Task: estimate the PBE result for Li3TlTe3 in Pm-3m.
Answer: electronic DOS in a window of about ±0.4 eV centered on the Fermi energy 0.397 states/eV per atom